First-principles data

Calculations on LiAl2(OH)6Br (P63/mcm) with r²SCAN+rVV10 yield an electron effective mass m* of 0.50 m₀.
Calculations on Au$_7$InGe$_2$ (I4/mmm) with r²SCAN yield a volume-normalised absorption cross-section of a small spherical particle in water over 400–700 nm of 21 μm²/μm³ and a volume-normalised absorption cross-section of a small spherical particle in water over 700–1350 nm of 2.8 μm²/μm³.
With r²SCAN, we obtain for MgSiP$_2$ (Pna2$_1$) an effective electron mass in the a direction of 0.34 m₀, an effective electron mass in the b direction of 0.67 m₀ and an electron effective mass along c of 1.9 m₀.
Calculations on YbCr4Al8 (I4/mmm) with r²SCAN yield an Yb 5d partial density of states at the Fermi level per eV per Yb atom of 0.20, an Yb 4f partial density of states at the Fermi level per eV per Yb atom of 2.19, a Cr 3d partial density of states at the Fermi level per eV per Cr atom of 0.28 and an Al 3p partial density of states at the Fermi level per eV per Al atom of 0.13.
Calculations on InGeMoO$_6$ (P4$_2$nm) with r²SCAN+U yield a density of states effective mass for electrons of 4.9 m₀, an effective density of states in the conduction band at 300 K of 2.7e+20 cm^-3, an energy of the next same-spin conduction band above the lowest conduction band of 0.15 eV, a hole mass of 2.9 m₀, a m$_h$* (DOS) of 6.5 m₀ and a N$_V$ (300 K) of 4.2e+20 cm^-3.
Calculations on Sm$_5$O$_4$(SeO$_3$)$_2$Cl$_3$ (C2/m) with r²SCAN yield an E$_{form}$ of -2.81 eV atom⁻¹.
Calculations on WFe$_{14}$Al (P4/mmm) with r²SCAN yield a W 5d partial density of states at the Fermi level per eV per W atom of 0.51, a Fe 3d partial density of states at the Fermi level per eV per Fe atom of 0.45 and an Al 3p partial density of states at the Fermi level per eV per Al atom of 0.15.
With r²SCAN, we obtain for Sc$_5$Ni$_4$Ag (P4/mmm) an ε$_2$^inter(0.5 eV) of 22, an ε$_2$^inter(0.75 eV) of 17, an ε$_2$^inter(1 eV) of 13, an ε$_2$^inter(1.25 eV) of 9.4, an ε$_2$^inter(1.5 eV) of 6.6 and an ε$_2$^inter(2 eV) of 6.7.
Calculations on Ca$_5$Bi$_3$H (P6$_3$/mcm) with r²SCAN+rVV10 yield a density of states effective mass for electrons of 3.6 m₀, an effective density of states in the conduction band at 300 K of 1.7e+20 cm^-3, an energy difference between the first and second conduction bands of 0.00 eV, a hole mass of 0.14 m₀, a m$_h$* (DOS) of 0.14 m₀ and a N$_V$ (300 K) of 1.3e+18 cm^-3.
Calculations on Cr3Mn2Ga2 (R-3m) with r²SCAN yield an E$_{form}$ of -0.09 eV atom⁻¹.
With r²SCAN+rVV10 shifted to the HSE06 gap, we obtain for FrCuPuSe$_3$ (Cmcm) a refractive index at 589 nm for light polarized along a of 2.48, a refractive index at 589 nm for light polarized along b of 2.53 and a refractive index at 589 nm for light polarized along c of 1.48.
With r²SCAN+U, we obtain for Tl$_2$BaNp$_3$O$_{12}$ (C2/m) an opposite-spin valence band edge below the VBM of 0.10 eV and an energy of the other spin channel's band edge above the conduction band minimum of 0.01 eV.
With r²SCAN, we obtain for La$_2$Cu$_2$Al (C2/c) an Al 3p PDOS per atom integrated over occupied states of 2.4 and an E$_F$-referenced center of mass of the occupied Al 3p partial DOS of -1.90 eV.
Calculations on Ta2Ir3B5 (Imm2) with r²SCAN yield a density of states at the Fermi level with spin-orbit coupling of 0.26 per eV per atom and a binding energy per atom relative to free atoms (SOC included) of 7.04 eV atom⁻¹.
With r²SCAN, we obtain for Sr$_2$MgCu$_4$Ge$_3$ (P-4m2) (remark: metallic, and in good metals electrons carry most of the heat) a Pugh ratio (K/G) of 1.93, a longitudinal sound velocity of 4.58 km s⁻¹, a shear sound velocity of 2.53 km s⁻¹, an average speed of sound of 2.82 km s⁻¹, a characteristic Debye temperature Θ of 316 K and a κ$_{min}$ of 0.76 W/(m K).
With r²SCAN, we obtain for Mg$_4$Rh$_2$PdAg (R-3m) a reflectance at 450 nm of 50 %, a reflectance at 550 nm of 59 %, a reflectance at 633 nm of 61 % and a reflectance at 650 nm of 61 %.
With r²SCAN+rVV10, we obtain for C$_{15}$H$_{13}$BrN$_2$ (P-1) an elastic constant C$_{24}$ of -0.9 GPa, an elastic constant C$_{25}$ of -0.4 GPa, an elastic constant C$_{26}$ of -3.8 GPa, an elastic constant C$_{34}$ of 0.3 GPa, an elastic constant C$_{35}$ of 4.1 GPa and an elastic constant C$_{36}$ of 2.1 GPa.
With r²SCAN, we obtain for MnCo4Zn (C2/m) a Bader partial charge averaged over Mn sites of 0.46 e, a Bader partial charge averaged over Co sites of -0.14 e and a Bader partial charge averaged over Zn sites of 0.09 e.
With r²SCAN, we obtain for 193Ir Mössbauer spectroscopy of La$_2$Ir$_4$ZnGe$_3$ (P-4m2) an average Mössbauer isomer shift (IS) referenced to iridium metal of 0.21 mm/s.
With r²SCAN, we obtain for Ta$_2$Ru (P-3m1) a calculated electronic band gap of 0.00 eV.
With r²SCAN, we obtain for Cu$_6$Au$_8$Ga (R-3) an average Bader volume of Cu of 11.0 Å³, an average Bader volume of Au of 20.3 Å³ and an average Bader volume of Ga of 14.3 Å³.
With r²SCAN+rVV10, we obtain for Ga$_4$BiAs$_3$ (P-43m) a Ga 4s partial density of states at the Fermi level per eV per Ga atom of 0.00, a Ga 4p partial density of states at the Fermi level per eV per Ga atom of 0.00, a Bi 6s partial density of states at the Fermi level per eV per Bi atom of 0.00, a Bi 6p partial density of states at the Fermi level per eV per Bi atom of 0.003, an As 4s partial density of states at the Fermi level per eV per As atom of 0.00 and an As 4p partial density of states at the Fermi level per eV per As atom of 0.002.
Calculations on Cr3C (Cmcm) with r²SCAN yield a Cr 3d partial density of states at the Fermi level per eV per Cr atom of 0.92 and a C 2p partial density of states at the Fermi level per eV per C atom of 0.082.
With r²SCAN, we obtain for Pb4O(PO4)2 (P21/c) a density of states effective mass for electrons of 1.1 m₀, an effective density of states in the conduction band at 300 K of 2.8e+19 cm^-3, an energy difference between the first and second conduction bands of 0.00 eV, a hole mass of 4.0 m₀, a m$_h$* (DOS) of 4.8 m₀ and a N$_V$ (300 K) of 2.6e+20 cm^-3.